Calculated properties

crystal & space group & system & theory & remark & result \\
\hline
stannite-type CZTS & - & Be(Sn), site fraction 1/4 & sX-LDA & doubtful & total spin moment ms of the cell 1.998 μ_B \\
Cd5ZnS3Se3 & R3 & Bi(Se) (site 3 of 3), site fraction 1/12 & r2SCAN+D3(BJ)-ATM & - & total spin moment ms of the cell 1 μ_B; largest atomic spin magnetic moment 0.277 μ_B \\